Compound; Space group; Case; Theory; Remark; Result
Co3Ga2Al; I4/mmm; -; GGA-PBEsol; -; density of states N(E) averaged over approximately E_F ± 0.4 eV 0.585 states/eV per atom
W3Co2Cu3; P-62m; -; GGA-PBEsol; -; mean atomic volume 13 Å3/atom
In2Ga2AlSb5; C222_1; under biaxial strain of +0.5% in the (001) plane; HSE; -; theoretical electronic band gap 0.7 eV
Hg4STe3; P-43m; +1.5% biaxial strain in the (001) plane, other dimensions held; GAM; -; "E_strained − E_unstrained 2.566 meV/atom; average in-plane stress (tensile positive) 0.872 GPa"
NiN4H6O4; C2/m; at 6 gigapascals; DFT-LDA; -; theoretical electronic band gap 1.1 eV
Cd4Ga6O12S; I-43m; -; SevenNet-l3i5+D3(BJ) (machine-learned potential); -; ΔH_f -1.6 eV atom⁻¹
Ti4CO2N; P4/mmm; -; GGA-PBEsol; -; ΔH_f -2.0 eV atom⁻¹
Ru2FeAl; Fm-3m; under biaxial strain of -0.8% in the (110) plane; r²SCAN; not the ground state; average in-plane stress (tensile positive) -3.986 GPa
BaCu2P2; P4/nmm; under biaxial strain of +1.5% in the (001) plane; r²SCAN; -; mean atomic volume 19 Å3/atom
Ba2PdIn7; P-4m2; -; PET-OMAD-S (machine-learned potential); -; ΔH_f -0.4 eV atom⁻¹
PtIn2GeO6; R3; +3.6% axial strain in the [0001] direction; DFT-LDA; -; mean atomic volume 12 Å3/atom
Cu2ZnZrSSe3; P1; -; GGA-PBEsol; -; hole effective mass (harmonic mean over directions) 0.574 m_0
BaAl2HfO6; R-3; -; revTPSS; -; ΔH_f -3.1 eV atom⁻¹
Cr2OTeBr2; Pmmn; at 1 GPa; HSE12; -; net magnetic moment μ 1.1 Bohr magnetons per atom
La2LuSn2; Immm; -; GGA-PBEsol; -; ΔH_f -0.7 eV atom⁻¹
Hf3NbN; Pm-3m; -; r²SCAN; -; "density of states N(E) averaged over approximately E_F ± 0.2 eV 0.511 states/eV per atom; Voigt–Reuss–Hill shear modulus 97.85 GPa; E_VRH 247.3 GPa; c11 274.6 GPa; c12 124.5 GPa; c44 116.9 GPa"
YCr2Si2; I4/mmm; -; AM05; -; net magnetic moment μ 0.0 Bohr magnetons per atom
ErAlSi2; P-3m1; -; GGA-PBEsol; -; "density of states N(E) averaged over approximately E_F ± 0.2 eV 1.833 states/eV per atom; spin polarization near the Fermi level -88.54 %; largest atomic spin magnetic moment 2.493 μ_B"
rock-salt ZrN; Fm-3m; -; GGA-PBEsol; without LO-TO splitting; highest Γ-point phonon frequency 500 cm⁻¹
Ba3ZrTi2O9; Cmmm; at 6 gigapascals; evGW@r2SCAN; -; theoretical smallest direct gap 4.521 eV
BaCu2Si; Pmmn; at the lattice parameters of BaNi2Si; WC; -; density of states N(E) averaged over approximately E_F ± 0.2 eV 0.412 states/eV per atom
Cs2HI; P4/mbm; under biaxial strain of +0.5% in the (001) plane; PET-OMAD-S+D3(BJ) (machine-learned potential); -; "E_strained − E_unstrained 0.146 meV/atom; average in-plane stress (tensile positive) 0.122 GPa"
BaSrNiSbO6; F-43m; -; GGA-PBEsol; -; ΔH_f -1.9 eV atom⁻¹
FeAl6Ge2; P-62m; -; HSE; -; bulk modulus B 94 GPa
Mg5S4Te; I-4; -; HSEsol; -; theoretical electronic band gap 3.7 eV
Mg2Pb2Zn3S7; Cm; -; r²SCAN; -; average electron effective mass 0.80 m_0
Fr2KGaCl6; Fm-3m; -; HSE; -; ΔH_f -1.7 eV atom⁻¹
Ti4SnC2Se; P-6m2; at 10 gigapascals; r²SCAN; -; relative volume change -5.559 %
Lu2AsTe; P3m1; -; HISS+SOC; doubtful: it includes the strain energy of another functional's geometry; ΔE relative to the P63/mmc configuration 56.32 meV/atom
Cu2CdSnSeTe3; P1; -; MACE-MPA-0 (machine-learned potential); -; bulk modulus B 42 GPa
EuOBr; P4/nmm; +1.6% uniaxial strain along [001]; rev-vdW-DF2; -; net magnetic moment μ 2.0 Bohr magnetons per atom
Ag4Ga4Se7Te; P3m1; -; vdW-DF-cx; -; density of states N(E) averaged over approximately E_F ± 0.4 eV 0.471 states/eV per atom